DFT results

Within harmonic transition-state theory on rev-vdW-DF2, the reaction chd* → cyclo[CH2CHCHCHCHCH]* + H* on Mo(110) precovered with 2.7 CH2CHCH2 per nm² (1.12 nm² cell, chd: 1,3-cyclohexadiene) (remark: this method missed its lab check on clean surfaces' barriers; the layer rearranges into a higher form than its reference, and a lower one may exist; may be too fast, as any rise to the separated fragments isn't counted) is found to have a 200 °C forward rate constant, log10(k/s⁻¹) of 12.5, a 300 °C forward rate constant, log10(k/s⁻¹) of 12.6 and a 400 °C forward rate constant, log10(k/s⁻¹) of 12.7. Within harmonic transition-state theory on RPBE//rev-vdW-DF2, the reaction CH3CH* → CH2CH* + H* on Rh(100) is found to have a 200 °C forward rate constant, log10(k/s⁻¹) of 6.9, a 300 °C forward rate constant, log10(k/s⁻¹) of 7.9, a 400 °C forward rate constant, log10(k/s⁻¹) of 8.6 and a log10 of the reverse reaction rate per site in s⁻¹ at unit coverages and 300 °C of 6.7. Within harmonic transition-state theory on r2SCAN+rVV10//rev-vdW-DF2, the reaction Ir(C2H4)2(acac)* → Ir(C2H4)(acac)* + C2H4* on Ir(111) precovered with 5.0 C2H5 per nm² (1.61 nm² cell, acac: acetylacetonate) (remark: the same calculation in rev-vdW-DF2 missed its lab check on clean surfaces' barriers; DFT didn't follow the whole path; may be too fast, as any rise to the separated fragments isn't counted) is found to have a 200 °C forward rate constant, log10(k/s⁻¹) of -4.4, a 300 °C forward rate constant, log10(k/s⁻¹) of -1.2 and a 400 °C forward rate constant, log10(k/s⁻¹) of 1.0. the reaction chd* → cyclo[CH2CHCHCHCHCH]* + H* on Ru(0001) precovered with 1.9 (Cp) per nm² (1.59 nm² cell, chd: 1,3-cyclohexadiene) was studied in harmonic transition-state theory on r2SCAN+rVV10//rev-vdW-DF2 (remark: the same calculation in rev-vdW-DF2 missed its lab check on clean surfaces' barriers; may be too fast, as any rise to the separated fragments isn't counted), where its 200 °C forward rate constant, log10(k/s⁻¹) equals 12.9, its 300 °C forward rate constant, log10(k/s⁻¹) equals 12.9 and its 400 °C forward rate constant, log10(k/s⁻¹) equals 13.0. the dissociation of adsorbed MoO(OH)Cl2 into adsorbed MoO2Cl2 and H on Mo/Si-terminated tetragonal MoSi2(110) was studied in harmonic transition-state theory on rev-vdW-DF2 (remark: this method missed its lab check on barriers), where its 200 °C forward rate constant, log10(k/s⁻¹) equals 5.9, its 300 °C forward rate constant, log10(k/s⁻¹) equals 7.2, its 400 °C forward rate constant, log10(k/s⁻¹) equals 8.0 and its log10 of the reverse reaction rate per site in s⁻¹ at unit coverages and 300 °C equals 6.0. Within harmonic transition-state theory on r2SCAN+rVV10//rev-vdW-DF2, transfer of one H atom from adsorbed cyclo[C(CHCH2)CCHCHCH] to the surface, giving cyclo[C(CHCH2)CCCHCH]*, on the aluminum-terminated (100) facet of NiAl (remark: the same calculation in rev-vdW-DF2 missed its lab check on barriers) is found to have a 200 °C forward rate constant, log10(k/s⁻¹) of -0.1, a 300 °C forward rate constant, log10(k/s⁻¹) of 2.3, a 400 °C forward rate constant, log10(k/s⁻¹) of 3.9 and a log10 of the reverse reaction rate per site in s⁻¹ at unit coverages and 300 °C of 0.3. the reaction Al(acac)I* → AlI* + acac* on Al-terminated Ni2Al3(10-11) (acac: acetylacetonate) was studied in harmonic transition-state theory on r2SCAN+rVV10//rev-vdW-DF2 (remark: the same calculation in rev-vdW-DF2 missed its lab check on barriers), where its 200 °C forward rate constant, log10(k/s⁻¹) equals 0.7, its 300 °C forward rate constant, log10(k/s⁻¹) equals 3.0, its 400 °C forward rate constant, log10(k/s⁻¹) equals 4.7 and its log10 of the reverse reaction rate per site in s⁻¹ at unit coverages and 300 °C equals 4.3. Within harmonic transition-state theory on rev-vdW-DF2, the surface reaction Al(CH3)2ClI* + Cu* → Al(CH3)ClI* + Cu(CH3)* on θ-CuAl2(101) with a mixed Al/Cu surface termination (remark: this method missed its lab check on barriers) is found to have a log10 of the forward rate constant in s⁻¹ at 200 °C, per site at unit coverages of -0.8, a log10 of the forward rate constant in s⁻¹ at 300 °C, per site at unit coverages of 1.4, a log10 of the forward rate constant in s⁻¹ at 400 °C, per site at unit coverages of 3.0 and a log10 of the reverse reaction rate per site in s⁻¹ at unit coverages and 300 °C of 0.7.